Simulation summary

alpha-quartz SiO2 (space group P3221), Hf on Si's site next to P on Si's site, charge 0, spin 1/2, about C1 symmetry, nucleus: Si with 4 O at 1.60 to 1.63 Å, 3.14 Å from the atom with the most spin; DD-PBE0 on HSE06 geometries (remark: this charge is never the stable one; the isotropic part lacks core polarization); isotropic ²⁹Si hyperfine coupling a -5.18 MHz; axial ²⁹Si hyperfine coupling b (A∥ = a + 2b) -1.83 MHz
baddeleyite-type HfO<sub>2</sub>, Mg<sub>Hf</sub>-Y<sub>Hf</sub>, charge 0, spin 1/2, about C1 symmetry, nucleus: O with 3 Hf at 2.06 to 2.12 Å, 2.56 Å from the atom with the most spin; HSE06; isotropic ¹⁷O hyperfine coupling a -8.57 MHz; axial ¹⁷O hyperfine coupling b (A∥ = a + 2b) -8.10 MHz; quadrupole coupling eQVzz/h of ¹⁷O -0.96 MHz; field-gradient asymmetry η 0.57; net spin on the atom (in its Voronoi cell) 0.044 electrons; net s spin on the atom (in its PAW sphere) 0.001 electrons